Calculated properties

* (113)-oriented AsNi₆Si surface in P4/mmm, spin-paired calculation: r2SCAN work function 4.81 eV
* As₂CaMg₂O₈ in R3̄: r2SCAN net magnetic moment 0.00 μB per atom
* Ba4GaI3 in C2/m: r2SCAN+rVV10 net magnetic moment 0.00 μB per atom
* Ag₂SiTe₄Zn in I4̄: r2SCAN+rVV10 density 5.80 g/cm³, energy above competing phases 1 meV/atom, cohesive energy 3.05 eV/atom
* Cu₂Se₂SiTe₂Zn in Fmm2, temperature: 300, mass of: Zn, mass: 112.4: Boltzmann equation in r2SCAN+rVV10, with Zn's mass set to 112.4 share of the lattice thermal conductivity that is tunnelling between modes at 300 K by the Boltzmann equation in r2SCAN, with one element's mass changed 1.78 %, share of the heat-carrying phonons' scattering that is by four-phonon collisions at 300 K by the Boltzmann equation in r2SCAN, with one element's mass changed 13.3 %, free path beyond which half of the heat is carried at 300 K by the Boltzmann equation in r2SCAN, with one element's mass changed 135.6 nm, lattice thermal conductivity along a at 300 K by the Boltzmann equation in r2SCAN, with one element's mass changed 5.14 W/(m K), lattice thermal conductivity along b at 300 K by the Boltzmann equation in r2SCAN, with one element's mass changed 5.83 W/(m K), lattice thermal conductivity along c at 300 K by the Boltzmann equation in r2SCAN, with one element's mass changed 4.95 W/(m K)
* AuNSr₂ in Cmcm: r2SCAN, from the Fermi surface mean plasma frequency 0.84 eV
* LaOSe in Cmce: r2SCAN+rVV10 net magnetic moment 0.00 μB per atom
* Nd₂SnTe in I4₁/amd, temperature: 300, mass of: Nd, mass: 60.0: Boltzmann equation in the hybrid HSE06, with Nd's mass set to 60 mean width of the phonons, as a share of their frequency, at 300 K by the Boltzmann equation in HSE06, with one element's mass changed 0.57 %, share of the lattice thermal conductivity that is tunnelling between modes at 300 K by the Boltzmann equation in HSE06, with one element's mass changed 2.44 %, share of the heat-carrying phonons' scattering that is by four-phonon collisions at 300 K by the Boltzmann equation in HSE06, with one element's mass changed 8.5 %, free path beyond which half of the heat is carried at 300 K by the Boltzmann equation in HSE06, with one element's mass changed 56.8 nm
* potassium tellurate(IV) in P3̄: r2SCAN electron mass in the lightest direction 1.08 mₑ, electron mass in the heaviest direction 1.79 mₑ, electrons' distance to the next band at their edge 1.15 eV, electrons' least distance to the next band, among the states near their edge 0.74 eV, distance from the electrons' edge to the other spin's 0.00 eV, hole mass in the lightest direction 1.76 mₑ
* HfNi₂Sb in P6₃/mmc: the Boltzmann equation for a metal (r2SCAN, scaled by Ziman's formula, with PBEsol's spin-orbit correction) phonon-limited resistivity at 77 K by Ziman's formula in r2SCAN, with any correction for spin-orbit coupling 8.73 μΩ cm
* Ca₂HfO₄ in Pbca, temperature: 300: Boltzmann equation in the hybrid HSE06 mean lattice thermal conductivity in HSE06 at 300 K 5.3 W/(m K), lattice thermal conductivity in its worst direction at 300 K by the Boltzmann equation in HSE06 4.89 W/(m K), ratio of the best direction's lattice thermal conductivity to the worst's at 300 K by the Boltzmann equation in HSE06 1.22, mean width of the phonons, as a share of their frequency, in HSE06 at 300 K 2.1 %, share of the lattice thermal conductivity that is tunnelling between modes at 300 K by the Boltzmann equation in HSE06 10.76 %
* germanium(IV) selenide in R3̄m, temperature: 300: Boltzmann equation in the hybrid HSE06+D3 (remark: k-mesh untested) mean lattice thermal conductivity at 300 K by the Boltzmann equation in HSE06 5.92 W/(m K)